Calculated properties

When the reaction [C2F3O2]* + MoO2Cl2 → Cl* + [C2F3O2]MoO2Cl* at a full inhibitor layer of CF3COOH (bound by CF3COOH → C2O2F3* + ½ H2; 5.6 per nm²) on clean TiN(100) (slab cell with a surface area of 1.78 nm²) is calculated with r²SCAN+rVV10 (remark: not checked against measurements; from a constrained structure, not a true saddle), the transition-state energy relative to the separated reactants is 2.91 eV and the activation barrier relative to the adsorbed state is 3.21 eV. We ran B2GP-PLYP-D3(BJ)//ωB97X-D3(BJ) on electron-impact cracking of MoF₄Cl gas to MoF₃Cl⁺ + F + 2e⁻ (remark: not checked against measurements) and found that its thermochemical onset at 0 K is 13.12 eV. When substitutional Ge next to substitutional In in diamond cubic silicon (charge -1, atom: Ge with 3 Si at 2.37 Å and 1 In at 2.55 Å, part of the defect) is calculated with r²SCAN ΔSCF (remark: such values missed their lab check; one k-point can split like atoms by about 0.3 eV), the Ge 2p core-level binding energy shift relative to substitutional Ge on the Si site in charge state 0 is -0.75 eV, the initial-state term of ΔEB(Ge 2p) (reference: Ge on the Si site, defect charge 0) is -0.69 eV and the core-hole screening contribution to the Ge 2p binding-energy shift with respect to substitutional Ge_Si with charge 0 is -0.06 eV. When an O atom (bonded to 2 In and 2 Ga; 2.65 Å from the defect) at an O vacancy holding two H (charge 0; as two H on metals; the missing O was bonded to 2 In and 2 Ga; nearest metals Ga at 1.8 Å, In at 2.1 Å, Ga at 2.4 Å, In at 2.5 Å and In at 3.6 Å) in InGaZnO₄ quenched into the amorphous state at 270 K ps⁻¹ is calculated with DFT-r2SCAN (remark: such values missed their lab check; a learned potential made the glass), the electric quadrupole coupling constant C_Q of the O-17 nucleus is 4.46 MHz and the quadrupole asymmetry parameter η is 0.48.